Relaxed structures from a DFT study of Ta on Si's site at the C core of the 90° Shockley partial in SiC (F-43m)

They can include metastable forms and reference structures, such as a clean host or a free molecule. Learned potentials proposed many of the starting structures, and made any amorphous part.

The defect in the dipole's cell (C288Si287Ta, net moment 1 μB), relaxed in r2SCAN:
576
Lattice="15.0888 -15.1411 0.0158 16.9147 15.1411 -0.0209 0 0 12.3218" pbc="T T T"
C 8.441 -7.872 0.012
Si 15.612 -7.25 0.005
C 15.644 -5.363 0.005
C 20.926 -5.381 0.007
Si 22.697 -4.788 0.022
Si 6.601 -4.693 0.01
Si 17.429 -4.733 0.003
C 22.748 -2.901 0.026
C 27.845 -2.909 0.007
C 6.526 -2.803 0.006
C 17.532 -2.846 0.001
Si 2.879 -2.196 0.01
Si 14.032 -2.197 0.002
C 2.62 -0.308 0.03
C 14.292 -0.314 0.003
Si 0.82 0.321 0.001
Si 6.055 0.361 0.016
C 16.275 2.212 -0.001
Si 18.072 2.842 -0.005
Si 12.825 2.897 0
C 18.152 4.734 0.002
C 23.542 4.679 0.03
C 12.868 4.765 0.006
Si 14.63 5.377 0.003
Si 19.946 5.355 0.005
Si 25.336 5.353 -0.01
C 9.341 7.243 -0.002
C 14.637 7.256 0.006
C 19.967 7.254 0.003
Si 11.105 7.851 0.02
Si 16.401 7.886 0
Si 21.754 7.889 0.007
C 11.081 9.717 0.048
C 16.365 9.775 -0.005
C 21.732 9.79 -0.004
Si 12.827 10.355 0.006
Si 18.13 10.408 -0.008
C 18.033 12.298 -0.017
Si 10.916 0.499 0.138
Si 23.489 2.752 0.053
Si 24.516 -2.326 0.17
C 25.045 -0.491 0.611
Si 8.817 0.504 1.165
C 26.589 -0.464 1.304
C 9.41 -2.733 1.448
C 13.07 -12.938 1.542
Si 14.836 -12.293 1.548
C 14.746 -10.405 1.547
C 20.035 -10.366 1.53
Si 16.514 -9.768 1.546
C 11.14 -7.876 1.546
C 16.493 -7.885 1.545
C 21.777 -7.881 1.538
Si 12.939 -7.243 1.547
Si 18.263 -7.25 1.544
C 18.288 -5.371 1.544
C 7.55 -5.296 1.547
C 12.968 -5.349 1.547
Si 20.06 -4.757 1.546
Si 9.369 -4.659 1.508
Si 14.773 -4.726 1.546
C 20.137 -2.876 1.541
C 14.877 -2.836 1.548
Si 11.339 -2.152 1.526
Si 16.69 -2.204 1.54
C 22.132 -0.404 1.493
C 16.93 -0.319 1.527
Si 18.748 0.309 1.499
Si 30.188 0.309 1.506
C 3.267 2.229 1.532
C 13.647 2.22 1.542
C 18.95 2.198 1.53
C 8.451 2.318 1.466
Ta 26.233 2.659 1.514
Si 15.424 2.849 1.541
Si 20.774 2.803 1.538
Si 4.989 2.905 1.515
Si 10.203 2.946 1.525
C 15.496 4.738 1.543
C 20.843 4.708 1.545
C 26.252 4.735 1.542
C 10.221 4.796 1.538
Si 6.701 5.403 1.507
Si 11.991 5.38 1.545
Si 17.274 5.367 1.542
C 17.291 7.26 1.541
C 22.667 7.252 1.549
Si 13.749 7.872 1.547
Si 19.071 7.891 1.541
C 13.715 9.752 1.548
C 19.042 9.788 1.535
Si 15.465 10.392 1.536
Si 20.822 10.431 1.535
C 15.374 12.28 1.522
Si 17.115 12.928 1.522
C 16.894 14.821 1.516
Si 11.163 -9.781 1.55
Si 23.547 -7.293 1.551
Si 7.541 -7.226 1.559
C 23.542 -5.444 1.56
Si 25.291 -4.837 1.626
C 3.827 -2.813 1.554
Si 21.905 -2.286 1.555
Si 26.963 -2.326 1.555
Si 5.613 -2.144 1.568
C 5.34 -0.257 1.612
C 11.757 -0.299 1.589
Si 3.487 0.343 1.562
Si 13.501 0.328 1.56
Si 22.645 5.331 1.569
C 11.99 7.245 1.557
C 25.262 -2.987 1.717
C 24.224 2.047 1.668
Si 23.854 0.19 1.872
C 9.094 -0.277 2.893
Si 8.603 -2.104 3.021
C 29.291 -0.337 3.008
Si 27.431 0.234 2.98
Si 21.311 0.261 3.028
Si 7.582 2.948 3.014
C 7.582 4.802 3.042
C 15.725 -12.926 3.088
Si 17.475 -12.285 3.091
C 12.061 -10.419 3.089
C 17.4 -10.402 3.086
Si 13.849 -9.774 3.088
Si 19.155 -9.759 3.081
C 8.439 -7.874 3.1
C 13.827 -7.885 3.086
C 19.133 -7.888 3.083
Si 15.612 -7.253 3.085
Si 20.896 -7.274 3.081
Si 10.239 -7.224 3.085
C 15.644 -5.366 3.084
C 20.901 -5.418 3.086
C 10.258 -5.302 3.07
Si 22.665 -4.849 3.094
Si 12.082 -4.702 3.086
Si 17.428 -4.734 3.084
Si 6.653 -4.635 3.093
C 22.669 -3.023 3.091
C 27.849 -2.897 3.1
C 12.164 -2.806 3.096
C 17.528 -2.85 3.081
C 6.647 -2.669 3.091
Si 2.871 -2.198 3.088
Si 14.023 -2.191 3.091
Si 19.314 -2.227 3.079
C 2.628 -0.307 3.086
C 14.295 -0.309 3.112
C 19.529 -0.339 3.06
Si 0.831 0.323 3.069
Si 10.867 0.347 3.091
Si 16.099 0.322 3.087
C 27.31 2.144 3.139
C 11.016 2.238 3.06
C 16.281 2.211 3.08
C 21.618 2.152 3.113
C 5.826 2.352 3.067
Si 18.078 2.84 3.076
Si 29.088 2.832 3.07
Si 12.791 2.854 3.076
C 12.848 4.736 3.084
C 18.157 4.735 3.08
C 23.539 4.677 3.13
Si 9.345 5.399 3.074
Si 14.619 5.362 3.083
Si 19.952 5.358 3.085
Si 25.334 5.35 3.103
C 14.63 7.246 3.085
C 9.34 7.253 3.083
C 19.977 7.265 3.08
Si 11.108 7.847 3.102
Si 16.397 7.881 3.081
Si 21.769 7.906 3.085
C 11.091 9.702 3.13
C 16.361 9.771 3.076
C 21.763 9.829 3.075
Si 12.827 10.357 3.093
Si 18.126 10.405 3.073
C 18.028 12.296 3.063
Si 14.471 12.91 3.055
Si 6.019 0.501 3.215
Si 23.471 2.75 3.21
Si 24.348 -2.353 3.272
C 23.83 -0.519 3.733
Si 8.111 0.51 4.25
C 22.292 -0.505 4.408
C 26.729 -0.385 4.548
C 8.441 2.321 4.549
C 13.062 -12.937 4.629
Si 14.83 -12.296 4.631
C 14.742 -10.408 4.629
C 20.033 -10.363 4.63
Si 11.154 -9.774 4.632
Si 16.512 -9.771 4.627
C 11.14 -7.873 4.622
C 16.49 -7.887 4.626
C 21.779 -7.88 4.621
Si 18.26 -7.253 4.623
Si 23.547 -7.285 4.638
Si 7.54 -7.223 4.641
Si 12.937 -7.246 4.625
C 12.971 -5.353 4.622
C 18.285 -5.376 4.624
C 23.543 -5.429 4.646
C 7.549 -5.298 4.633
Si 20.057 -4.767 4.624
Si 9.365 -4.662 4.622
Si 14.774 -4.728 4.624
C 20.129 -2.894 4.622
C 3.809 -2.831 4.622
C 14.882 -2.842 4.625
C 9.403 -2.735 4.619
Si 21.897 -2.332 4.614
Si 26.957 -2.28 4.634
Si 16.692 -2.205 4.622
Si 5.578 -2.145 4.628
C 16.932 -0.319 4.624
Si 3.424 0.335 4.645
Si 13.436 0.339 4.648
Si 18.729 0.314 4.607
Si 30.167 0.309 4.573
C 3.26 2.229 4.621
C 13.635 2.222 4.621
C 18.934 2.205 4.624
Si 15.421 2.846 4.619
Si 20.749 2.821 4.634
Si 4.985 2.91 4.619
Si 10.197 2.901 4.598
C 15.493 4.735 4.622
C 20.834 4.721 4.63
C 26.277 4.719 4.624
C 10.217 4.767 4.609
Si 6.702 5.401 4.594
Si 11.985 5.37 4.626
Si 17.273 5.365 4.621
C 11.988 7.237 4.638
C 17.29 7.256 4.62
C 22.663 7.26 4.631
Si 13.748 7.866 4.627
Si 19.069 7.886 4.62
C 13.717 9.744 4.627
C 19.038 9.781 4.613
Si 15.464 10.394 4.615
Si 20.817 10.422 4.613
C 15.372 12.286 4.601
Si 17.115 12.93 4.601
C 16.895 14.824 4.583
Si 25.299 -4.829 4.685
C 25.275 -2.976 4.742
Si 11.296 -2.153 4.652
C 5.166 -0.283 4.681
C 11.575 -0.269 4.695
C 24.549 2.14 4.743
Si 26.322 2.824 4.673
Si 22.638 5.344 4.653
Si 24.978 0.255 4.952
C 7.828 -0.284 5.96
Si 8.322 -2.137 6.093
C 19.628 -0.338 6.104
C 29.362 -0.338 6.122
Si 21.502 0.259 6.052
Si 27.567 0.261 6.08
C 21.682 2.159 6.142
C 5.879 2.256 6.143
Si 7.593 2.934 6.101
C 7.582 4.79 6.128
Si 9.347 5.386 6.148
C 18.033 12.299 6.145
Si 14.472 12.906 6.142
C 15.72 -12.927 6.171
Si 17.469 -12.283 6.172
C 12.057 -10.415 6.17
C 17.4 -10.397 6.168
Si 13.842 -9.775 6.169
Si 19.153 -9.741 6.163
C 8.441 -7.878 6.179
C 13.824 -7.883 6.167
C 19.138 -7.869 6.164
Si 15.61 -7.252 6.167
Si 20.907 -7.254 6.162
Si 10.241 -7.237 6.164
C 15.643 -5.364 6.166
C 20.926 -5.381 6.168
C 10.271 -5.329 6.15
Si 22.697 -4.787 6.184
Si 6.601 -4.692 6.172
Si 12.091 -4.714 6.163
Si 17.43 -4.733 6.164
C 22.749 -2.901 6.186
C 27.846 -2.918 6.168
C 6.526 -2.802 6.167
C 12.194 -2.825 6.161
C 17.534 -2.845 6.163
Si 2.878 -2.196 6.171
Si 14.031 -2.198 6.164
Si 19.329 -2.221 6.154
C 2.62 -0.308 6.192
C 14.291 -0.315 6.165
Si 0.819 0.321 6.164
Si 16.088 0.323 6.154
Si 6.055 0.361 6.176
C 16.273 2.212 6.162
C 27.27 2.158 6.169
C 11.072 2.345 6.154
Si 18.07 2.844 6.16
Si 23.53 2.76 6.233
Si 29.052 2.833 6.154
Si 12.825 2.897 6.161
C 18.151 4.735 6.164
C 23.546 4.684 6.191
C 12.868 4.765 6.167
Si 25.345 5.341 6.172
Si 14.63 5.377 6.164
Si 19.945 5.357 6.168
C 9.341 7.242 6.159
C 14.637 7.256 6.167
C 19.966 7.255 6.164
Si 11.105 7.85 6.181
Si 16.401 7.887 6.161
Si 21.754 7.89 6.169
C 11.082 9.715 6.209
C 16.364 9.775 6.156
C 21.732 9.791 6.157
Si 12.828 10.352 6.167
Si 18.129 10.409 6.153
Si 24.517 -2.326 6.333
Si 10.915 0.499 6.299
C 25.054 -0.499 6.766
Si 8.817 0.504 7.326
C 26.589 -0.495 7.472
C 9.41 -2.733 7.609
C 8.451 2.318 7.626
C 13.059 -12.936 7.702
Si 14.824 -12.294 7.708
C 14.742 -10.406 7.708
C 20.035 -10.366 7.691
Si 11.133 -9.8 7.712
Si 16.511 -9.769 7.707
C 11.13 -7.887 7.707
C 16.492 -7.885 7.706
C 21.777 -7.881 7.699
Si 12.931 -7.251 7.708
Si 23.547 -7.294 7.712
Si 7.542 -7.226 7.72
Si 18.263 -7.249 7.705
C 12.965 -5.353 7.708
C 18.291 -5.369 7.705
C 23.542 -5.445 7.721
C 7.55 -5.295 7.708
Si 20.064 -4.752 7.707
Si 9.368 -4.659 7.669
Si 14.771 -4.728 7.707
C 20.146 -2.869 7.702
C 3.827 -2.813 7.715
C 14.877 -2.837 7.709
Si 21.918 -2.273 7.716
Si 26.963 -2.333 7.714
Si 11.339 -2.152 7.687
Si 16.692 -2.204 7.701
Si 5.613 -2.143 7.728
C 22.167 -0.381 7.652
C 16.933 -0.318 7.688
Si 3.488 0.343 7.723
Si 13.5 0.328 7.721
Si 18.754 0.311 7.661
Si 30.179 0.311 7.669
C 3.27 2.229 7.692
C 13.646 2.22 7.703
C 18.956 2.201 7.692
Si 26.263 2.732 7.709
Si 15.422 2.85 7.703
Si 20.786 2.807 7.697
Si 4.991 2.905 7.676
Si 10.203 2.946 7.686
C 15.495 4.738 7.704
C 20.845 4.712 7.706
C 26.244 4.668 7.699
C 10.221 4.795 7.699
Si 22.649 5.334 7.729
Si 6.701 5.402 7.668
Si 11.991 5.38 7.706
Si 17.273 5.369 7.703
C 11.99 7.244 7.718
C 17.291 7.261 7.702
C 22.666 7.255 7.71
Si 13.749 7.871 7.708
Si 19.071 7.892 7.702
C 13.715 9.749 7.709
C 19.042 9.788 7.696
Si 15.464 10.393 7.697
Si 20.822 10.431 7.696
C 15.372 12.281 7.683
Si 17.112 12.929 7.683
C 16.89 14.822 7.677
Si 25.29 -4.84 7.787
C 5.34 -0.256 7.773
C 11.757 -0.3 7.751
C 24.38 2.109 7.821
C 25.261 -2.994 7.877
Si 23.912 0.231 8.03
C 9.093 -0.277 9.053
Si 27.402 0.259 9.114
C 15.73 -12.927 9.242
Si 17.477 -12.284 9.249
C 12.054 -10.423 9.248
C 17.401 -10.401 9.246
Si 13.841 -9.779 9.247
Si 19.155 -9.758 9.241
C 13.825 -7.887 9.246
C 19.133 -7.887 9.243
Si 15.61 -7.254 9.245
Si 20.896 -7.273 9.241
Si 10.237 -7.227 9.244
C 15.644 -5.366 9.245
C 20.902 -5.416 9.246
C 10.257 -5.303 9.231
Si 12.081 -4.703 9.247
Si 17.429 -4.733 9.244
C 17.532 -2.848 9.242
Si 2.871 -2.198 9.248
Si 19.319 -2.223 9.239
Si 8.603 -2.104 9.182
C 2.629 -0.307 9.245
C 19.542 -0.334 9.218
C 29.28 -0.336 9.169
Si 0.833 0.323 9.227
Si 16.1 0.323 9.247
Si 21.332 0.268 9.181
C 11.016 2.238 9.221
C 16.281 2.212 9.239
C 27.249 2.161 9.207
C 5.827 2.352 9.228
Si 18.079 2.841 9.234
Si 29.045 2.821 9.214
Si 7.583 2.947 9.175
Si 12.79 2.854 9.238
C 12.847 4.736 9.245
C 18.157 4.736 9.24
C 7.583 4.802 9.203
Si 25.348 5.336 9.242
Si 9.345 5.399 9.235
Si 14.619 5.363 9.244
Si 19.952 5.36 9.244
C 14.629 7.246 9.247
C 9.339 7.253 9.244
C 19.976 7.266 9.241
Si 16.397 7.882 9.242
Si 21.769 7.907 9.245
C 16.361 9.771 9.237
C 21.763 9.83 9.236
Si 18.126 10.406 9.234
C 18.028 12.296 9.223
Si 14.467 12.914 9.215
C 8.441 -7.881 9.256
Si 22.667 -4.846 9.253
Si 6.652 -4.634 9.254
C 22.673 -3.019 9.251
C 27.849 -2.905 9.26
C 12.164 -2.806 9.257
C 6.647 -2.669 9.252
Si 14.023 -2.191 9.252
C 14.295 -0.309 9.273
Si 10.867 0.347 9.252
C 21.654 2.158 9.26
Si 23.522 2.764 9.345
C 23.545 4.685 9.291
Si 11.108 7.846 9.264
C 11.091 9.7 9.291
Si 12.827 10.355 9.254
Si 24.351 -2.349 9.429
Si 6.019 0.501 9.375
C 23.839 -0.513 9.894
Si 8.11 0.51 10.411
C 22.298 -0.503 10.567
C 26.727 -0.391 10.696
Si 30.171 0.307 10.721
C 8.441 2.321 10.71
C 16.898 14.823 10.74
C 13.074 -12.938 10.764
Si 14.835 -12.296 10.778
C 14.744 -10.408 10.786
C 20.033 -10.363 10.79
Si 11.156 -9.775 10.786
Si 16.513 -9.77 10.786
C 11.141 -7.873 10.783
C 16.491 -7.886 10.786
C 21.779 -7.88 10.782
Si 18.261 -7.252 10.783
Si 23.547 -7.284 10.799
Si 7.541 -7.223 10.793
Si 12.938 -7.245 10.785
C 12.971 -5.353 10.783
C 18.286 -5.375 10.785
C 23.543 -5.429 10.806
C 7.549 -5.298 10.792
Si 20.058 -4.766 10.784
Si 25.298 -4.83 10.845
Si 9.365 -4.662 10.783
Si 14.775 -4.728 10.785
C 20.131 -2.893 10.783
C 3.809 -2.831 10.783
C 14.883 -2.842 10.785
C 9.403 -2.735 10.78
Si 21.899 -2.33 10.773
Si 26.956 -2.283 10.786
Si 11.297 -2.153 10.812
Si 16.693 -2.204 10.782
Si 5.578 -2.145 10.788
C 5.167 -0.283 10.842
C 16.934 -0.319 10.782
Si 3.425 0.335 10.805
Si 13.436 0.339 10.808
Si 18.731 0.314 10.763
C 3.26 2.229 10.781
C 13.635 2.222 10.782
C 18.939 2.205 10.777
Si 15.421 2.846 10.779
Si 20.756 2.82 10.778
Si 26.341 2.816 10.756
Si 4.985 2.91 10.78
Si 10.197 2.901 10.759
C 15.493 4.736 10.783
C 20.836 4.721 10.788
C 26.281 4.715 10.781
C 10.217 4.767 10.77
Si 22.639 5.344 10.808
Si 6.702 5.401 10.754
Si 11.985 5.37 10.788
Si 17.274 5.365 10.781
C 11.988 7.237 10.8
C 17.29 7.256 10.781
C 22.664 7.261 10.791
Si 13.748 7.867 10.789
Si 19.069 7.886 10.781
C 13.716 9.744 10.789
C 19.038 9.781 10.774
Si 15.465 10.393 10.775
Si 20.817 10.422 10.774
C 15.373 12.284 10.76
Si 17.116 12.929 10.76
C 25.274 -2.976 10.902
C 11.575 -0.269 10.855
C 24.563 2.141 10.917
Si 24.982 0.253 11.114
C 7.828 -0.284 12.121
Si 27.598 0.229 12.205
Si 21.489 0.251 12.21
C 27.366 2.122 12.215
C 15.72 -12.927 12.327
Si 17.469 -12.283 12.331
C 12.067 -10.414 12.328
C 17.4 -10.397 12.328
Si 13.851 -9.771 12.327
Si 19.153 -9.741 12.323
C 13.828 -7.881 12.327
C 19.138 -7.869 12.324
Si 20.907 -7.254 12.323
Si 10.244 -7.234 12.322
C 10.272 -5.327 12.311
Si 12.092 -4.712 12.323
C 12.194 -2.824 12.322
Si 19.326 -2.223 12.314
Si 8.322 -2.137 12.254
C 19.621 -0.341 12.263
C 29.379 -0.347 12.279
Si 16.088 0.323 12.313
C 21.659 2.152 12.294
C 5.878 2.256 12.304
C 11.072 2.345 12.315
Si 29.107 2.837 12.29
Si 7.592 2.934 12.263
C 7.581 4.79 12.289
Si 9.347 5.387 12.309
Si 14.479 12.9 12.301
